First-principles data

compound; system; functional; remark; result
amorphous InGaZnO4; "O atom (bonded to 2 In, 1 Ga and 1 Zn; 2.53 Å from the defect) at interstitial H (charge -1; as H on metal; nearest metals Ga at 1.6 Å, Zn at 2.0 Å, Ga at 2.8 Å, In at 3.0 Å and Ga at 3.3 Å)"; r²SCAN; "such values missed their lab check; a learned potential made the glass; usually not the lowest form at this charge; includes a lasting rearrangement of the glass; the sign means little, as η is near 1"; "NQCC C_Q for ¹⁷O 2.44 MHz; η (EFG) 0.96"
amorphous In-Ga-Zn-O (In:Ga:Zn = 1:3:6); "O atom (bonded to 1 Ga and 3 Zn; 2.67 Å from the defect) at an O vacancy (charge +2; the missing O was bonded to 1 Ga and 3 Zn; nearest metals Zn at 2.2 Å, Ga at 2.5 Å, Zn at 2.6 Å, Zn at 2.7 Å and Zn at 3.4 Å)"; LAK on r2SCAN geometries; "such values missed their lab check; a learned potential made the glass"; NQCC C_Q for ¹⁷O 3.39 MHz
amorphous Ga2O3; "O atom (bonded to 3 Ga; 1.76 Å from the defect) at interstitial H (charge -1; as a hydroxyl; nearest metals Ga at 2.4 Å, Ga at 2.4 Å, Ga at 2.5 Å, Ga at 2.8 Å and Ga at 3.2 Å)"; HSE06 on r2SCAN geometries; "such values missed their lab check; a learned potential made the glass; metals trap two of the electrons, and in HSE06 such forms are almost never as stable as charge +1; includes a lasting rearrangement of the glass"; NQCC C_Q for ¹⁷O -4.70 MHz
amorphous In-Ga-Zn-O (In:Ga:Zn = 3:2:1); "O atom (neighbours Ga at 1.92 Å (which has 3 O), In at 2.13 Å (6 O), In at 2.16 Å (5 O); 3.0 Å from the defect) at an O vacancy (charge 0; the missing O was bonded to 3 In and 1 Ga; nearest metals Ga at 1.4 Å, In at 1.8 Å, In at 2.3 Å, In at 2.9 Å and Ga at 3.7 Å)"; r²SCAN; "such values missed their lab check; a learned potential made the glass; the structure isn't a minimum in HSE06"; "NQCC C_Q for ¹⁷O 2.66 MHz; η (EFG) 0.73"
amorphous In-Ga-Zn-O (In:Ga:Zn = 10:1:1); "O atom (bonded to 4 In; 3.15 Å from the defect) at an O vacancy (charge 0; the missing O was bonded to 3 In; nearest metals In at 1.8 Å, In at 1.8 Å, In at 3.0 Å, In at 3.2 Å and In at 3.5 Å)"; r²SCAN; "such values missed their lab check; a learned potential made the glass"; "NQCC C_Q for ¹⁷O 3.20 MHz; η (EFG) 0.30"